Computed values

Crystal & Space group & Theory & Bulk modulus [GPa] \\
\hline
ScMo$_2$Al$_4$ & I4/mmm & MACE-MPA-0 (machine-learned potential) & 123 \\
La8P4Se3 & C2/m & PET-OMat-S (machine-learned potential) & 59 \\